Calculated properties

O interstitial near the amorphous Al2O3/amorphous SiO2 interface, 0.5 Å into the amorphous Al2O3 from interface 2, bonded to 1 O + 1 Si at charge +1, bonded to 1 Al + 1 Si at charge -2; HSE06 (remark: one site in one model; the defect moves or rebonds away from this site; this method missed its lab check; includes rebonding); vertical level above valence band of amorphous Al2O3 (charge -1 to -2): 4.23 eV; relaxation energy after the vertical transition (charge -1 to -2): 2.11 eV; vertical level above valence band of amorphous Al2O3 (charge -2 to -1): 0.54 eV; relaxation energy after the vertical transition (charge -2 to -1): 1.59 eV; mass-weighted displacement ΔQ between the charge states (-1/-2): 4.0 amu^½ Å